Calculated properties

formula & system & functional & remark & result \\
\hline
zinc-blende InP & Ti at an interstitial site (Ti_{i}), at the energy minimum of the migration path & HSE06 & the same calculation in r2SCAN missed its lab check & principal value of the isotropic elastic dipole tensor, P, for q = +4 and EF = E_VBM (positive = expansive) 13.4 eV \\
GaSb-I & Ga antisite on the Sb site (GaSb), lowest formation energy configuration for each q & r²SCAN & not checked against measurements & principal value of the isotropic elastic dipole tensor, P, for q = -2 and EF = E_VBM (positive = expansive) -3.1 eV \\
zinc-blende CdTe & Co on the Cd site (CoCd), lowest formation energy configuration for each q & DD-r2SCAN & not checked against measurements & one third of the trace of the isotropic elastic dipole tensor, Tr(P)/3, in the 0 charge state (positive if the defect expands the lattice) -4.2 eV \\
zinc-blende SZn & Pb on the Zn site (PbZn), lowest formation energy configuration for each q & DD-r2SCAN & not checked against measurements & principal value of the isotropic elastic dipole tensor, P, for q = +1 and EF = E_VBM (positive = expansive) 11.0 eV \\